Simulation summary

| crystal | symmetry | functional | bulk modulus B0 [GPa] |
|---|---|---|---|
| ZrIrP | Pnma | DFT (PBEsol) | 239 |
| NiAgCu₄ | P-3m1 | DFT (PBEsol) | 164 |